Within HSE06-D3(BJ)//r2SCAN+rVV10, a neutral B atom on In's site in clean InN(0001)-2×2 with In adatoms (1.30 nm² cell) (remark: r2SCAN+rVV10 missed its lab check) is found to have a segregation energy from the fifth atomic layer to a threefold top-layer site (negative if favourable) of -1.33 eV.